First-principles data

Dy3CoGaSe7 (P63) by r²SCAN → enthalpy of formation -1.53 eV/atom
LaVSb3 (Pbcm) by r²SCAN → enthalpy of formation -0.73 eV/atom